optB88-vdW//rev-vdW-DF2 predicts that BH₂OC(CF₃)(CHC(CF₃)(O)) on Rh(111) (remark: the same calculation in rev-vdW-DF2 missed its lab check; a bond is so stretched that an adsorbate may be little more than its pieces; some starts fell apart, so it may be short-lived) has a ΔE_ads (negative for stable adsorption) of -2.27 eV and a formation energy with gas-phase BH₃, H₂O, CH₄, HF and H₂ molecules as reference of 5.71 eV.
CCSD(T)-corrected RPA+rSE//r2SCAN+rVV10 gives HfCl4 adsorbed on Si(100)-(2×1), with one F on each dimer atom (coverage 0.85 per nm², intact) (remark: not checked against measurements; at best metastable, as a reacted form is lower in r2SCAN+rVV10) a binding energy to the surface (negative if bound) of -0.64 eV.
HSE06-D3//r2SCAN+rVV10 gives BF₃ adsorbate on chlorinated P2_1/c HfO₂(1̄11), 2.3 terminal and 6.9 bridging Cl nm⁻² (coverage 0.76 per nm², intact) (remark: not checked against measurements) a binding energy to the surface (negative if bound) of -0.28 eV.
optB88-vdW//rev-vdW-DF2 predicts that AlBr₂Cl on Al-terminated gamma-TiAl(110) (remark: the same calculation in rev-vdW-DF2 missed its lab check) has a ΔE_ads (negative for stable adsorption) of -2.07 eV and a formation energy relative to Al(s), HBr(g), HCl(g) and H₂(g) of -5.34 eV.
rev-vdW-DF2//r2SCAN+rVV10 predicts that Si₂H₆ on unpassivated MgO(100) (coverage 0.71 per nm², intact) (remark: not checked against measurements) has a binding energy to the surface (negative if bound) of -0.39 eV.
r2SCAN+rVV10 predicts that CF₂ adsorbed on the hydroxylated (110) surface of rutile SnO₂ carrying 4.7 terminal and 4.7 bridging OH per nm² (coverage 0.78 per nm², intact) (remark: not checked against measurements; depends on the slab's thickness; at best metastable, as a reacted form is lower in r2SCAN+rVV10; a bond of the surface opens) has a binding energy to the surface (negative if bound) of -1.69 eV.
RPBE//rev-vdW-DF2 predicts that O₂ adsorbed on Ni-terminated δ-Ni₂Si(100) (axes b < a < c) (remark: the same calculation in rev-vdW-DF2 missed its lab check; some starts fell apart, so it may be short-lived) has a ΔE_ads (negative for stable adsorption) of -1.15 eV and a ΔE_form (ref. H₂O(g) and H₂(g)) of 3.57 eV.
ωB97M-V//r2SCAN+rVV10 predicts that HNEt2 adsorbed on α-cristobalite SiO2(101) with 2.4 OSiMe3 and 2.4 OH per nm² (coverage 0.61 per nm², intact) (remark: not checked against measurements; distant slab atoms move, so it may depend on the cell's size; one of several forms of this termination) has a binding energy to the surface (negative if bound) of -0.87 eV.
RPBE-D3//r2SCAN+rVV10 gives GaMe3 adsorbed on β-Si3N4(0001) with 6.0 OH and 6.0 NH per nm² (coverage 0.67 per nm², intact) (remark: not checked against measurements; the surface is metastable, as it has a lower form) a binding energy to the surface (negative if bound) of -0.59 eV.
vdW-DF2 predicts that atomic F adsorbed on Mo(110), with half a layer of O in threefold hollows (2×1) (coverage 0.89 per nm²) (remark: not checked against measurements) has a binding energy to the surface (negative if bound) of -4.62 eV and an adsorption energy relative to ½ F₂ of -3.70 eV.
r2SCAN+rVV10//rev-vdW-DF2 gives Al(C₂H₅)₂Br on the Al/Sc-terminated (111) surface of Al₃Sc (remark: the same calculation in rev-vdW-DF2 missed its lab check; some starts fell apart, so it may be short-lived) a ΔE_ads (negative for stable adsorption) of -1.78 eV and a formation energy relative to Al(s), HBr(g), CH₄(g) and H₂(g) of 0.23 eV.
RPBE-D3//r2SCAN+rVV10 predicts that atomic N adsorbed on hydroxylated wurtzite ZnO(0001), with 5.6 bridging OH per nm² (coverage 0.92 per nm²) (remark: not checked against measurements; the slab has an unscreened polarization field; a bond of the surface opens) has a binding energy to the surface (negative if bound) of -2.10 eV and an adsorption energy relative to ½ N₂ of 2.96 eV.